DFT results

compound & system & theory & remark & result \\
\hline
NH2 adsorbed on bare W(110) & coverage 0.88 per nm², intact & vdW-DF2 & at best metastable, as a reacted form is lower in r2SCAN+rVV10 & min. d(N–W), adsorbate N to surface W 2.23 Å \\
NMe3 adsorbed on bare monoclinic WO3(001) & molecularly adsorbed at 0.92 per nm² & r2SCAN+rVV10 & - & min. d(N–W), adsorbate N to surface W 2.54 Å; maximum adsorption-induced C–N bond length change 0.032 Å; maximum adsorption-induced C–H bond length change -0.011 Å \\